Computed values

Crystal; Symmetry; Case; Theory; Remark; Result; measured
Cu2PdO3; C2/c; temperature: 300; Boltzmann equation in r2SCAN+U; without scattering by spins; "r2SCAN+U direction-averaged lattice thermal conductivity κL at 300 K 55.2 W/m-K; r2SCAN+U BTE phonon thermal conductivity κph in the direction of poorest heat conduction at 300 K 48.73 W/m-K; ratio of maximum to minimum directional lattice thermal conductivity at 300 K from the Boltzmann transport equation with r2SCAN+U 1.26"; -
orthorhombic mercuric sulfide; Pnma; temperature: 900, bands: hse06, carriers: electrons, doping: 19; strained cells' levels (r2SCAN, without spin-orbit coupling); -; electron deformation potential 2.9 eV; -
orthorhombic disodium trisulfide; Imm2; -; r2SCAN+rVV10; -; V/N 23.4 Å³ per atom; -
La2GaGe2; C2/m; (001) surface; r²SCAN; -; specific surface energy 0.81 J/m^2; -
tetragonal LiTiWO4; P4_122; -; r2SCAN+U; -; ΔEf -2.49 eV/atom; -
B3 beryllium telluride; -; -; HSE06; -; calculated energy band gap 2.71 eV; band gap = 2.8 eV (zinc blende, 300 K, indirect, optical reflection)
CuBe2CoO4; I-4; -; Boltzmann equation in r2SCAN+U; without scattering by spins; "ratio of maximum to minimum directional lattice thermal conductivity at 300 K from the Boltzmann transport equation with r2SCAN+U 1.09; r2SCAN+U BTE phonon thermal conductivity κph in the direction of poorest heat conduction at 300 K 11.60 W/m-K; r2SCAN+U direction-averaged lattice thermal conductivity κL at 300 K 12.3 W/m-K"; -
rhombohedral SrHg3Ti4O12; R-3; -; r2SCAN with the gap of HSE06, with independent particles; -; "imaginary part of the film's refractive index at 633 nm 0.00; n (film, λ = 633 nm) 2.52"; -
orthorhombic C4H11NBr2; Pnma; -; r²SCAN; -; ε∞ (r2SCAN) 2.76; -
rhombohedral yttrium orthoborate; R-3c; -; DD-RSH-CAM with spin-orbit coupling; -; calculated difference between the lowest direct and fundamental band gaps (E_dir − Eg) in DD-RSH-CAM 0.23 eV; -
SrNd3Ti4O12; Pm; double counting: following, bands: r2scan, kelvin: 600, wavelength: 5000; r2SCAN+DMFT at 600 K with no U on the anions, paramagnetic; -; lowest plasmon energy (DMFT, best-conducting or mean polarization) 1.24 eV; -
triclinic In2B3Se3; P-1; (1 0 1)-oriented surface; r²SCAN; -; work function φ 5.03 eV; -
Ba3C4N2; P21/c; temperature: 300; Boltzmann equation in PET-MAD, on a structure that the potential relaxed and DFT didn't; -; "Tr(κL)/3 at 300 K (BTE, ML interatomic potential) 1.98 W/m-K; BTE-calculated κ_latt in the direction of easiest heat flow at 300 K (ML interatomic potential) 2.23 W/m-K; lattice thermal conductivity along the least conductive direction at 300 K (BTE, machine-learned potential) 1.76 W/m-K; MLIP-based Boltzmann-transport lattice thermal conductivity anisotropy (highest/lowest direction) at 300 K 1.27; MLIP-BTE average κ_lat at 300 K with no isotope scattering 1.99 W/m-K; mode-averaged relative phonon linewidth ⟨Γ/ω⟩ (MLFF + BTE, 300 K) 4.28 %"; -
orthorhombic strontium lutetium oxide; Cmcm; (1 3 0)-oriented surface; r²SCAN; -; specific surface energy 1.00 J/m^2; -
tetragonal Cu2CdTiTe4; P-42m; temperature: 300; Boltzmann equation in PET-MAD, on a structure that the potential relaxed and DFT didn't; -; "Tr(κL)/3 at 300 K (BTE, ML interatomic potential) 1.28 W/m-K; BTE-calculated κ_latt in the direction of easiest heat flow at 300 K (ML interatomic potential) 1.69 W/m-K; lattice thermal conductivity along the least conductive direction at 300 K (BTE, machine-learned potential) 0.46 W/m-K; MLIP-based Boltzmann-transport lattice thermal conductivity anisotropy (highest/lowest direction) at 300 K 3.67; MLIP-BTE average κ_lat at 300 K with no isotope scattering 1.29 W/m-K; mode-averaged relative phonon linewidth ⟨Γ/ω⟩ (MLFF + BTE, 300 K) 4.44 %"; -
monoclinic PrNdW2N6; Pc; -; r2SCANh; 4f moments left out; net spin moment 0.00 μB per atom; -
orthorhombic Be2B2O5; Imm2; -; HSEsol; -; V/N 6.9 Å³ per atom; -
tetragonal ordered GaSb0.5P0.5; I-42d; -; HSE06; -; calculated minimum direct energy gap 1.61 eV; -
tetragonal ScPd5As; P4/mmm; -; r²SCAN; -; "density ρ 9.66 g/cm3; energy relative to competing phases -25 meV atom⁻¹; atomisation energy per atom 4.64 eV/atom; Fermi-level density of states 0.23 per eV per atom"; -
rhombohedral LiAl4O5(OH)3; R3m; -; r²SCAN; -; "maximum thickness-extensional electromechanical coupling k_t² 35.3 %; maximum longitudinal piezoelectric coefficient d33 20.9 pC/N; maximum longitudinal piezoelectric constant e33 5.79 C/m2; maximum effective transverse piezoelectric coefficient e31,f 1.24 C/m2; maximum piezoelectric voltage constant g33 59.2 mV m/N; max. harvester FoM e31,f²/ε 8.0 GPa"; -
tetragonal Rb2Zn5O6; P-4m2; -; HSE06; -; ΔEf -1.34 eV/atom; -
monoclinic GeSi2O6; C2/c; -; r²SCAN; -; ΔEf -2.59 eV/atom; -
monoclinic K4Cu3O2(BO3); P2_1/m; -; r2SCAN+U; -; ΔEf -1.53 eV/atom; -
Ti2VO4; Fdd2; -; r2SCAN+U; -; ΔEf -2.83 eV/atom; -